Calculated properties

monoclinic Fe<sub>3</sub>IrO<sub>6</sub> (Pc) was studied in r2SCAN, where its net spin moment equals 0.00 Bohr magnetons per atom.